Computed values

## Te₂Se (R3m), 2D sheet, 1 monolayer
r²SCAN+D4 results
orientationally averaged effective hole mass (harmonic average): 0.623 m_0

## MgBeSn2As4 (I-4)
HSE06 results
orientationally averaged effective hole mass (harmonic average): 0.192 m_0

## GaBiO₃ (Cm)
r²SCAN results
orientationally averaged effective hole mass (harmonic average): 0.963 m_0

## PbCs₂Br₄ (C2/m)
r²SCAN results
remark: doubtful
orientationally averaged effective hole mass (harmonic average): 1.927 m_0

## Zn₂TlCsSb₂ (P3̄m1)
r²SCAN+SOC results
orientationally averaged effective hole mass (harmonic average): 0.161 m_0

## CuCs₂BrCl₆ (I4/mmm)
LDA results
remark: doubtful
orientationally averaged effective hole mass (harmonic average): 1.119 m_0

## PtHfCa₄O₈ (P2/m)
r²SCAN results
remark: doubtful
orientationally averaged effective hole mass (harmonic average): 4.208 m_0

## Li₂RbCsSiO₄ (P1̄)
r²SCAN results
remark: doubtful: two programs disagree under PBEsol
orientationally averaged effective hole mass (harmonic average): 3.973 m_0